DFT results

W₃TlO₉ (space group P6mm, no. 183), -3.6% biaxial strain parallel to (101̄0), zero out-of-plane strain by GGA-PBEsol -> density of states within about 0.4 eV of the Fermi level 0.136 states/eV per atom
FeCoSi4 (space group Imma) by GGA-PBE -> density of states within about 0.4 eV of the Fermi level 0.588 states/eV per atom, energy relative to the R-3m order 2.078 meV/atom
MnBiO₄ (space group Cmcm, no. 63) by rSCAN -> density of states within about 0.4 eV of the Fermi level 0.492 states/eV per atom
NbW₃S₄Se₄ (space group Pm, no. 6) by GGA-PBE -> density of states within about 0.4 eV of the Fermi level 0.242 states/eV per atom
MgRh₆P₄ (space group P6̄m2, no. 187), +2% biaxial strain parallel to (0001), zero out-of-plane strain by GGA-PBEsol -> density of states within about 0.4 eV of the Fermi level 0.462 states/eV per atom, energy relative to the unstrained cell 16.31 meV/atom, mean in-plane stress, positive in tension 9.410 GPa
W₂F₅ (space group C2/c, no. 15) by DFT-LDA -> density of states within about 0.4 eV of the Fermi level 0.663 states/eV per atom
Ga3Te2S (space group P3m1), P3m1 order with 33% unlike pairs by GGA-PBEsol (remark: doubtful: a label or description may not fit the structure that was computed) -> density of states within about 0.4 eV of the Fermi level 0.395 states/eV per atom, energy relative to the P-3m1 order with 33% unlike pairs -0.004 meV/atom
ScVNb₂O₈ (space group C222, no. 21), constrained to the ScAlNb₂O₈ lattice by r²SCAN -> density of states within about 0.4 eV of the Fermi level 0.226 states/eV per atom, spin polarisation near the Fermi level 83.87 %, largest spin moment on one atom 1.672 μB
Hf₅Nb₃C₈ (space group P4/mmm, no. 123), (100)-plane biaxial strain: +1.5% by GGA-PBEsol -> density of states within about 0.4 eV of the Fermi level 0.253 states/eV per atom, mean in-plane stress, positive in tension 8.599 GPa
WS₃ (tungsten trisulfide) (space group P6/mmm, no. 191) by rev-vdW-DF2 -> density of states within about 0.4 eV of the Fermi level 0.556 states/eV per atom
Ti₃Nb₃Al₂C₄ (space group P3̄m1, no. 164), +3% biaxial strain parallel to (0001), zero out-of-plane strain by GGA-PBE -> density of states within about 0.4 eV of the Fermi level 0.334 states/eV per atom
Sr₂Cu₅Cd₅ (space group P6̄m2, no. 187) by AM05 (remark: doubtful) -> density of states within about 0.4 eV of the Fermi level 0.459 states/eV per atom
TaNb₅Mo₆Al₄ (space group C2, no. 5) by GGA-PBE (remark: doubtful) -> density of states within about 0.4 eV of the Fermi level 0.857 states/eV per atom
W3MoGeSi7 (space group Pm), -3% biaxial strain in the (010) plane, other dimensions held by r²SCAN -> density of states within about 0.4 eV of the Fermi level 0.094 states/eV per atom, energy relative to the unstrained cell 53.26 meV/atom, mean in-plane stress, positive in tension -22.27 GPa
PtNiSi₂ (space group Pmc2₁, no. 26) by RPBE (remark: doubtful: the average over energy may be far from the value at the Fermi level itself, and can even change the other way) -> density of states within about 0.4 eV of the Fermi level 0.291 states/eV per atom
Ta2NbN3 (space group P-3m1) by GGA-PBEsol -> density of states within about 0.4 eV of the Fermi level 0.269 states/eV per atom, energy relative to the P63/mmc order 0.084 meV/atom